## titanium tungsten oxide (TiWO₅) (Amm2, No. 38), under uniaxial strain of +1.6% in the [010] direction
LDA results
longest distance from W to its first shell of neighbours: 1.976 Å
mean transverse strain: -0.432 %